Calculated properties

β-Si3N4(0001) slab carrying 6.0 OH and 6.0 NH surface groups per nm², reaction OH* + Hacac → acac* + H2O (Hacac = acetylacetone (enol)), surface cell area 1.50 nm² by r2SCAN+rVV10 (remark: the slab has a lower form) → transition-state Bader charge of the reacting Si atom 3.23 e, transition-state Bader charge of the reacting H atom 0.64 e
SiO2 (amorphous, 4.1 surface F per nm²), reaction MoCl5 → MoCl4* + Cl*, surface cell area 1.45 nm² by r2SCAN+rVV10 (remark: one patch of a glass that a learned potential made; the slab has a lower form) → transition-state Bader charge of the reacting Si atom 3.24 e, transition-state Bader charge of the reacting O atom -1.48 e, transition-state Bader charge of the reacting Mo atom 2.13 e, transition-state Bader charge of the reacting Cl atom -0.56 e
otherwise H-covered 4H-SiC(0001), reaction H(g) + CH3* → CH4(g) (abstraction by a radical) at a surface Si atom, neighbouring Si site occupied by H, cell area 0.98 nm² by r2SCAN+rVV10 → transition-state Bader charge of the reacting Si atom 2.48 e, transition-state Bader charge of the reacting C atom -0.43 e, transition-state Bader charge of the reacting H atom -0.06 e